Computed values

crystal  space group  case  theory  remark  result
am-InGaZnO4 with a surface OH concentration of 6.9 per nm²  -  surface O atom (bonded to Ga and Zn, and to Sn of the adsorbate; 0.8 Å below the adsorbate-free surface's top heavy atom) beside the adsorbed product of the step O-SnBr3* + H2O → O-SnBr2(OH)* + HBr (earlier: SnBr4 binds at O-H and loses Br as HBr), coverage = 0.86/nm2  PBEsol ΔSCF on r2SCAN+rVV10 geometries  its lab check passed, but had no case like this; one small patch, and a learned potential made the glass; the surface is metastable, as it has a lower form; the product may have lower forms  O 1s BE (vs. E_vac of the adsorbate-free surface, one-point calibration to experiment) 535.42 eV; O 1s chemical shift referenced to the substrate's own O 1s line 0.77 eV
alpha-Al2O3  -  pair made of a La dopant on an Al site and Cu in an interstitial position, ground-state structure at each charge state q  DD-r2SCAN  not checked against measurements  relaxation volume (charge state +1, electron reservoir at the VBM) 28.0 Å^3; relaxation volume in charge state +1 with the Fermi level at the conduction band minimum 36.1 Å^3; gradient of formation energy against tensile biaxial strain, (001) plane, charge +1, p-type limit (E_F at VBM) -752 meV/%; dE_f/dε (uniaxial stress ∥ [100], tensile ε > 0, q = +1, E_F = E_VBM) -265 meV/%
Sc/W co-doped tetragonal ZrO2 (P42/nmc) with 6.25% Sc and 3.12% W on the cation sites  -  stress-free, Zr29Sc2WO64 SQS supercell, one configuration  LDA  the same calculation in r2SCAN+rVV10 missed its lab check; the cell is held, and may deform if free  average clamped static dielectric constant 41.8; smallest eigenvalue of the static ε_r tensor at zero strain change 22.8; second-largest principal static permittivity at constant strain 49.2; maximum principal value of the clamped static dielectric tensor (constant strain) 53.5
hexagonal La2O3(0001) hydroxylated to 10.0 OH groups/nm²  -  C atom (in C6H16N2Zr; bonded to 3 H and N; one of 2 alike) of the adsorbed product of the step O-H* + O-Zr(NEtMe)3* → (O)2Zr(NEtMe)2* + HNEtMe (earlier: Zr(NEtMe)4 binds at O-H and loses NEtMe as HNEtMe), coverage = 0.83/nm2  PBEsol ΔSCF on r2SCAN+rVV10 geometries  not checked against measurements; one of several forms of this termination; the surface is metastable, as it has a lower form; the product may have lower forms; a little less sure, as it converged slowly  C 1s core-level binding-energy shift relative to C bonded to 3 H and N in gaseous Zr(NEtMe)4, averaged over 4 such atoms -1.78 eV
single nickel atom on the (100) face of platinum  -  -  RPBE  the same calculation in r2SCAN+rVV10 missed its lab check on barriers  ΔE_hop, easy direction 0.902 eV; E_exch, barrier for swapping with a top-layer atom 0.514 eV
amorphous In-Zn-O with In:Zn = 1:3  -  Zn atom (bonded to 5 O; 2.50 Å from the defect) at interstitial H (charge -1; as a hydroxyl; nearest metals Zn at 2.3 Å, Zn at 2.4 Å, Zn at 2.5 Å, Zn at 2.5 Å and Zn at 2.5 Å)  r²SCAN  such values missed their lab check; a learned potential made the glass; it may ionize in a larger cell; metals trap two of the electrons, and in HSE06 such forms are almost never as stable as charge +1  ⁶⁷Zn quadrupole coupling constant (C_Q) 19.3 MHz; EFG asymmetry parameter η 0.35
ZrSSe (S-Zr-Se from the bottom) on ZrSe2 bilayer with both layers on AbC sites  -  registry given bottom first, anions in caps, strained to a shared lattice constant a  r2SCAN+rVV10  not checked against measurements  interlayer separation measured between the facing planes of atoms 3.047 Å; electrostatic potential jump from the vacuum below to the vacuum above -59.1 mV; wavenumber of the rigid-layer shear mode 17.2 cm⁻¹; interlayer breathing mode frequency in the rigid-layer approximation 33.7 cm⁻¹; interlayer electron transfer (bottom to top) -0.19 ×10¹² cm⁻²
interstitial O near the interface of SiO2 on 4H-SiC(11-20)  -  1.7 Å into the 4H-SiC from interface 2, bonded to 3 Si at charge +2, bonded to 1 C + 1 Si at charge -2, Fermi level at the VBM of 4H-SiC, against O2 molecules  HISS  one site in one model; not checked against measurements  defect formation energy in charge state 0 -1.69 eV
InGaZnO4 (R3m) with Si on 4% of the Ga sites (4.9×10²⁰ cm⁻³)  -  crystal with Ga and Zn in separate layers, periodic array of neutral dopants, at the undoped r2SCAN lattice, no spin-orbit coupling  LAK on r2SCAN geometries  not checked against measurements  v_doped/v_undoped (band velocity at the Fermi surface, supercell folding corrected) 1; retained spectral weight (unfolded band, Fermi surface) 99 %; relative Si weight in the band's Fermi-surface states 0.4 %; projected weight of the undoped band on the atom to be replaced, at the Fermi surface 0.7 %
amorphous SiO2 with 4.1 F per nm²  -  etch step (*O)2SiF2 + CF3(g) → (*O)SiF2(CF3) + *O• (CF3• breaking the Si-O back bond, from the Si side; once the site has reacted with 1 HF), at a site where one Si atom starts bonded to F at 1.56, F at 1.57, O at 1.60, O at 1.60 Å, 1.45 nm² cell  RPBE//r2SCAN+rVV10  r2SCAN+rVV10 missed its lab check on barriers; one patch of a glass that a learned potential made; one site of one small amorphous model; semilocal DFT tends to lower or remove radicals' barriers; the surface is metastable, as it has a lower form  E(TS) − E(adsorbed state) 2.49 eV; ΔE_TS (relative to the separated reactants) 2.70 eV; backward reaction barrier 0.26 eV; overall activation energy, taken as the largest climb from any state to a later one 2.70 eV
β-Ga2O3  C2/m  W dopant on a Ga site, charge 0, spin 3/2, on the Ga site with 6 O at a mean 2.00 Å, about Cs symmetry, nucleus: Ga with 4 O at 1.83 to 1.87 Å, 3.33 Å from the atom with the most spin  HSE06  -  ⁶⁹Ga quadrupolar coupling constant C_Q 18.8 MHz; EFG asymmetry parameter η 0.44; Voronoi spin population of the atom 0.006 electrons; PAW-sphere s spin population of the atom 0.003 electrons; integrated p spin density inside the atomic PAW sphere 0.002 electrons; d-projected spin magnetization within the atom's PAW sphere 0.001 electrons
RuSi  Pm-3m  Ag dopant on a Si site  RPBE on r2SCAN geometries  not checked against measurements; may not be converged with the cell's size  dissolution energy of Ag with elemental bulk Ag and Si as reference states 2.27 eV
reaction ZrCpCl3* → Zr(cyclo[CCHCHCHCH])Cl3* + H* on Al-terminated D023-ZrAl3(110)  -  -  harmonic transition-state theory on rev-vdW-DF2  this method missed its lab check on barriers; further bonds break past the saddle  log10 k_f(200 °C) in s⁻¹ 4.7; log10 k_f(300 °C) in s⁻¹ 6.0; log10 k_f(400 °C) in s⁻¹ 7.0; log10(k_rev/s⁻¹) at 300 °C, per site at unit coverages 3.1; log10 of the reactive uptake coefficient per gas-surface collision at T = 300 °C 0.0
Sb2Te3  -  recoiling Sb atom, tetradymite structure, 6-fold coordinated by Te, 140-atom supercell at 0 K, r2SCAN+rVV10 lattice constants, recoil ~3° from [10-10] and 42° from a bond direction, impact parameter 2.1 Å with the Te atom 2.4 Å ahead, single trajectory at 9.95 eV recoil energy  r2SCAN molecular dynamics  an atom ends near the limit at which its site counts as vacant  residual Sb vacancy count 1; residual Te vacancy count 0.00
zinc-blende Si0.5Ge0.5  F-43m  Ni dopant on a Si site, an ordered alloy, charge -2, spin 1, about C3v symmetry, nucleus: Ni with 4 Ge at 2.33 Å, part of the defect and with the most spin  DD-PBE0 on HSE06 geometries  transition-metal guests' couplings missed their lab check; much of the isotropic part may be the PAW potential's error; the orbital term is left out, and may be large  ⁶¹Ni isotropic hyperfine coupling constant a_iso 15.2 MHz
amorphous In-Zn oxide (In:Zn = 2:1)  -  O atom (bonded to 2 In and 1 Zn; 2.99 Å from the defect) at an O vacancy holding one H (charge +1; as H on metal; the missing O was bonded to 2 In and 2 Zn; nearest metals Zn at 2.2 Å, Zn at 2.3 Å, In at 2.3 Å, In at 2.6 Å and In at 3.0 Å)  HSE06 on r2SCAN geometries  such values missed their lab check; a learned potential made the glass  C_Q(¹⁷O) 5.52 MHz